DFT results

| Compound | Space group | Case | Method | Remark | Result |
|---|---|---|---|---|---|
| unpassivated a-InGaZnO$_{4}$ | - | one impact of a neutral 15 eV Ar atom, normally incident, aim offset 0.1 Å from the highest In atom, line passing O (at the top) at 1.69 Å and In (1.2 Å below the top) at 0.10 Å, slab 0 K, depth origin at the host's highest atom, increasing downward, negative above | r²SCAN molecular dynamics | one trajectory, not a mean; a learned potential made the glass | kinetic energy of the projectile at t = 54.1 fs 5.21 eV; kinetic energy of the projectile at t = 66.8 fs 5.57 eV; kinetic energy of the projectile at t = 79.3 fs 5.60 eV |
| ZnO (P63mc) at a doping level of 1.2×10²¹ cm⁻³ (2.78% substitution of Zn by V) | - | neutral dopants on a regular lattice, r2SCAN cell of the dopant-free crystal, SOC off | TASK on r²SCAN geometries | not checked against measurements | E$_{F}$ − E$_{C}$ (undoped host with the same number of electrons in jellium) 1.150 eV |
| Al$_{0.25}$Ga$_{0.75}$N/GaN(0001) with the Al$_{0.25}$Ga$_{0.75}$N coherently strained to the substrate | - | Al atom (bonded to 4 N at 1.85 to 2.13 Å; 2.0 Å from the defect's centre; 3.3 Å into the Al0.25Ga0.75N from the interface at the Ga face (0001) of GaN) at interstitial H (charge +1; 5.3 Å into the Al0.25Ga0.75N from the interface at the Ga face (0001) of GaN) in a stack | HSE06 ΔSCF | atoms' shifts narrowly missed their lab check; one small model of the interface; the alloy is an ordered stand-in; the frozen core made Al's shifts 12% off in test molecules | Al 2p binding energy minus its average over interior sites of the Al$_{0.25}$Ga$_{0.75}$N without the defect 1.01 eV |
| AlN | - | iridium atom occupying an aluminum lattice site (Ir$_\text{Al}$), charge +1, spin 1/2, about C1 symmetry, nucleus: Ir with 4 N at 1.97 to 2.06 Å, part of the defect and with the most spin | r²SCAN on HSE06 geometries | transition-metal guests' couplings missed their lab check; the orbital term is left out, and may be large; the isotropic part lacks core polarization; in a test radical the isotropic part was over 25% off the all-electron value | anisotropic ¹⁹³Ir hyperfine constant b (A∥ = a + 2b) 22.4 MHz |
| gallium zinc oxide (amorphous, 2 Ga per 1 Zn) | - | Zn atom (neighbours O at 1.85, 1.90 and 1.95 Å; nearest metal Ga at 2.85 Å; 2.48 Å from the defect) at an O vacancy (charge +2; the missing O was bonded to 2 Ga and 1 Zn; nearest metals Ga at 1.9 Å, Ga at 2.1 Å, Zn at 2.5 Å, Ga at 3.4 Å and Ga at 3.5 Å) | HSE06 on r²SCAN geometries | such values missed their lab check; a learned potential made the glass | ⁶⁷Zn C_Q 47.8 MHz; quadrupole asymmetry parameter η 0.71 |
| amorphous indium gallium zinc oxide with an atomic ratio of In:Ga:Zn = 2:3:1 | - | O atom (neighbours Ga at 1.87 Å (which has 4 O), Ga at 1.88 Å (4 O), Ga at 1.92 Å (4 O); 2.9 Å from the defect) at an O vacancy (charge 0; the missing O was bonded to 1 In and 2 Ga; nearest metals Ga at 1.6 Å, In at 1.7 Å, Ga at 2.8 Å, Ga at 3.2 Å and Ga at 3.6 Å) | LAK ΔSCF on r²SCAN geometries | not checked against measurements; a learned potential made the glass; includes a lasting rearrangement of the glass | O 1s core-level shift (CLS) from the mean O binding energy in the pristine film 1.27 eV |
| Ge(100)-(2×1) with every dimer capped by one OH and one H, the OH groups aligned on one side of the row | - | surface O atom (bonded to H and Ge, and to Zr of the adsorbate; 0.1 Å above the adsorbate-free surface's top heavy atom) beside the adsorbed product of the step O-H* + ZrCl4 → O-ZrCl3* + HCl, at a coverage of 0.78/nm² | r²SCAN ΔSCF on r²SCAN+rVV10 geometries | its lab check passed, but had no case like this; the product may have lower forms | O 1s core-level binding energy (CLBE, from the surface's pre-adsorption vacuum level, aligned to one measured peak) 536.94 eV |
| HfSiO4 | I41/amd | P on Si's site next to Ti on Hf's site, in its lowest form at each charge | HSE06 | not checked against measurements | E(+/0) - E$_{VBM}$ 3.36 eV; linear pressure coefficient of ε(+1/0) − E$_{VBM}$ 32 meV/GPa; linear pressure coefficient of E$_{CBM}$ − ε(+1/0) -7 meV/GPa |